Calculated properties

r²SCAN gives gold-197 Mössbauer spectra of AuTa2S4 (Imm2, #44) a quadrupole splitting (Au) of -4.80 mm/s, a field gradient Vzz (Au) of -45.1 ×10²¹ V/m² and a field gradient's asymmetry (Au) of 0.10.